Calculated properties

Formula  System  Theory  Remark  E<sub>removal</sub> (easiest site found, any ligands from the surface) [eV]
Si<sub>0.5</sub>Ge<sub>0.5</sub>(100) p(2×2) buckled-dimer surface with 8.2 H atoms nm⁻² adsorbed on the initially clean surface  removal of one surface atom as SiH4(g), 1.23 nm² surface cell  RPBE//r2SCAN+rVV10  not checked against measurements; a rebuilt layer, which a real surface needn't reach; an upper bound; one random arrangement of the alloy  2.76